DFT results

[rev-vdW-DF2] (101) surface of α-cristobalite SiO₂ with 4.9 Q³ silanols/nm², band of the Si-O stretch of OH bonded to Si (mixed with the motion of the slab's own bonds; the lower in wavenumber of 2 such; 2 modes per cell) at the reacting site after the step O-H* + SiMe2(NMe2)2 → O-SiMe2(NMe2)* + HNMe2, 1.6 nm² cell (remark: the product may have lower forms): mean bond distance of the stretching bonds = 1.643 Å